DFT results

Crystal, Space group, Case, Theory, Remark, Defect formation energy [eV]
ordered AlTe0.5Se0.5, "R3m, rhombohedral", "neutral vacancy on the Al sublattice (V_Al) (next to 1 Al and 3 Te), 28-atom cell, from the pure elements", RPBE+D3, doubtful: it includes the strain energy of another functional's geometry, 1.82